formula	symmetry	system	functional	remark	result
Cu2Ni3Sn2	C2/m	-	DFT-r2SCAN	-	shortest bond length from Cu to its first coordination sphere 2.393 angstrom; maximum first-shell Cu–neighbour separation r_max 2.773 angstrom
orthorhombic SrTaNO2	Pmc21	-	DFT-r2SCAN	-	conduction-band effective mass 0.61 m_0
cubic VAu3	Pm-3m	tetrahedral spin order	DFT-r2SCAN	-	net magnetization 0.00 μ_B/atom
trigonal Hf2Pt3Si4	P-3m1	-	SCAN	-	formation energy -0.80 eV/atom
rhombohedral YRhH6	R-3m	-	TPSS	-	calculated energy gap 1.24 eV
hexagonal MgCdCl2	P63/mmc	-	rVV10	-	relative total energy (R-3m phase taken as zero) 0.06 meV atom⁻¹
hexagonal Hf2Co3Si	P63/mmc	-	MACE-MPA-0 (machine-learned potential)	without LO-TO splitting	highest optical phonon frequency at Γ 367 cm^-1
Sr2Pt4AgP3	P-4m2	-	DFT-PBEsol	doubtful	D(E) averaged from about 0.2 eV below to about 0.2 eV above E_F 0.413 states/eV per atom
Mg2Zn3S5	Imm2	+1% uniaxial strain along [010]	DFT-HSE06	-	calculated energy gap 3.65 eV
monoclinic SrSO3	P21/m	-	DFT-PBEsol	-	harmonic mean of the directional hole effective masses 2.182 m_0
trigonal Zn6TeS5	P31m	-	DFT-HSE06	doubtful: it includes the strain energy of another functional's geometry	formation energy -0.85 eV/atom
tetragonal Rb2CdSnTe4	I-42m	-	DFT-PBEsol	-	lowest optical-branch frequency at the BZ center (negative for an imaginary mode) 35.23 cm^-1